Compound & Symmetry & Case & Theory & Remark & Result & measured \\
\hline
RuCoNi & I4mm & - & r2SCAN meta-GGA & - & density of states within about 0.4 eV of the Fermi level 1.125 states/eV per atom; spin polarisation near the Fermi level -18.82 %; largest spin moment on one atom 2.009 μB & - \\
Sr$_2$PdGa$_3$ & P$\bar{6}$m2 & neutral native Pd interstitial, 24-atom cell & r2SCAN meta-GGA & - & largest shift of a host atom 0.606 Å & - \\
La2W2O9 & P-1 & Cd substituting for W (6-fold site), 1 in 4 & r2SCAN+D3(BJ) & doubtful & calculated widest gap near the Fermi level 2.163 eV & - \\
stannite ZnCu2GeS4 & - & cobalt at the zinc position, 1/4 substitution & MS0 & - & calculated widest gap near the Fermi level 0.753 eV; calculated gap between filled and empty levels 0.753 eV & undoped ZnCu2GeS4 (stannite, I-42m): band gap 2.25 eV (300 K, direct) \\
CaY$_2$SnN & P4/mmm & neutral Y antisite on the Ca site, 30-atom cell, from the pure elements & r2SCAN meta-GGA & - & formation energy -0.04 eV & - \\
GaAlAs2 & P1 & neutral Ga interstitial, 24-atom cell, from the pure elements & PET-OMat-S (machine-learned potential) & - & formation energy 2.47 eV & - \\
Ag$_2$Cr$_2$TiSe$_6$ & P$\bar{3}$1m & - & DFT (PBEsol) & - & bulk modulus 71 GPa & - \\
In5PAs2Sb2 & I-4m2 & (100) surface, 8.8 Å film & PET-OMat-S (machine-learned potential) & - & surface energy 0.40 J/m² & - \\
PtAg7 & Fm-3m & - & DFT (PBEsol) & - & density of states within about 0.4 eV of the Fermi level 0.238 states/eV per atom & - \\
Pt$_2$NiAgCu$_8$ & P2/m & neutral Cu-site vacancy (site 3 of 5), 24-atom cell & DFT (PBEsol) & - & density of states within about 0.4 eV of the Fermi level 0.639 states/eV per atom & - \\
Ca2AlNbO6 & P21/c & (010) surface, 8.1 Å film & MACE-MPA-0 (machine-learned potential) & - & surface energy 1.24 J/m² & - \\
VMo & Pmmn & (100) surface, 9.2 Å film & r2SCAN meta-GGA & - & work function 4.13 eV & - \\
KTl$_2$AgH$_4$ & Imm2 & - & HSE06 hybrid DFT & - & mean electron effective mass 0.37 electron masses & - \\
Cu$_{11}$Ga$_3$ & Pm & In replacing Ga (site 1 of 2), 1 in 6 & DFT (PBEsol) & - & substitution energy 0.66 eV & - \\
BiAs$_2$S$_4$ & P1 & - & DD-r2SCANH & - & calculated widest gap near the Fermi level 2.103 eV; calculated gap between filled and empty levels 2.103 eV & - \\
In5Ga2As3Sb4 & Cm & neutral Ga vacancy (next to 3 As and 1 Sb), 42-atom cell, from the pure elements & r2SCAN meta-GGA & doubtful & formation energy 2.27 eV & - \\